Q: What does r2SCAN+rVV10 give for the band of the O-H stretch of hydrogen-bonded OH bonded to Si (one mode per cell) at the reacting site after the step O-HfCl3* + H2O → O-HfCl2(OH)* + HCl (earlier: HfCl4 binds at O-H and loses Cl as HCl) on α-cristobalite SiO2(101) with 4.9 single silanols per nm² (1.6 nm² cell) (remark: not checked against measurements; the product may have lower forms)?
A: The infrared intensity (per cell, field normal to the surface) is 270 km/mol.

Task: estimate the LAK on r2SCAN geometries result for an O atom (bonded to 3 Ga; 2.44 Å from the defect) at an O vacancy holding one H (charge +1; as H on metal; the missing O was bonded to 1 In, 1 Ga and 1 Zn; nearest metals Ga at 1.7 Å, Zn at 2.0 Å, In at 2.3 Å, Ga at 2.8 Å and Ga at 3.3 Å) in amorphous InGaZnO4 of low density (5.53 g/cm³) (remark: such values missed their lab check; a learned potential made the glass; includes a lasting rearrangement of the glass).
Answer: quadrupole coupling C_Q of ¹⁷O 5.59 MHz